Computed values

Within r2SCAN meta-GGA, ZrN (zirconium nitride) (Fm-3m, No. 225) (under a constant hydrostatic pressure of 4 GPa, in shear on (110) along [1-10], other stresses relaxed, stress and strain counted from the hydrostatic state) (remark: past the first instability in r2SCAN) is found to have a ΔV/V_0 at shear strain γ = 14% of 2.9 %, a ΔV/V_0 at shear strain γ = 17.5% of 4.5 %, a ΔV/V_0 at shear strain γ = 21% of 6.2 % and a ΔV/V_0 at shear strain γ = 24.5% of 8.1 %.

Within r2SCAN meta-GGA, PtSi (platinum silicide) (Pnma, No. 62) (MnP-type structure, axes b < a < c, in shear on (010) along [001], other stresses relaxed) (remark: in r2SCAN the structure is unstable, or nearly so, even before it's strained) is found to have a ΔV/V_0 at shear strain γ = 1.4% of 0.0 %, a ΔV/V_0 at shear strain γ = 3.5% of 0.0 %, a ΔV/V_0 at shear strain γ = 7% of 0.2 %, a ΔV/V_0 at shear strain γ = 10.5% of 0.4 %, a ΔV/V_0 at shear strain γ = 14% of 0.9 % and a ΔV/V_0 at shear strain γ = 17.5% of 1.6 %.